Calculated properties

Task: estimate the DFT (PBEsol) result for the (110) surface of Ba2Ti3Se8 (space group C2/m) (19.8 Å film).
Answer: EA 3.81 eV

Task: estimate the DFT (PBEsol) result for the (010) surface of Cs2AuCuSe2 (space group C2/m) (8.1 Å film).
Answer: EA 2.68 eV

Q: What does HSE06 hybrid DFT give for the (010) facet of Ga5AlN3Sb3 (space group Cm, monoclinic) (film 16.7 angstroms in thickness)?
A: The EA is 3.83 eV.

Q: What does HISS give for a (110) thin film of calcium stannate (~12 Å thick, indexed on the ordered crystal's axes, outermost Ca replaced by Pb)?
A: The EA is 3.14 eV.